{"compound": "PdCo3", "space_group": "Cmmm, No. 65", "method": "DFT (LDA)", "remark": "doubtful: the average over energy may be far from the value at the Fermi level itself, and can even change the other way", "DOS near E_F (about ±0.2 eV) [states/eV per atom]": 1.251}
{"compound": "NbMo2CN2", "space_group": "P3m1, No. 156", "method": "DFT-PBEsol", "atomic volume [Å^3/atom]": 10.3}